Calculated properties

According to r2SCAN, Ti2MnCoPt2Al2 [P-4m2, tetragonal] has a g(EF) of 0.15 per eV per atom.